(101) AgZn2AlSe4 surface (I-42m, No. 121), terminated by a half-occupied layer of Ag over Se, from the bulk band edges | r2SCAN meta-GGA | VBM depth below vacuum: 5.85 eV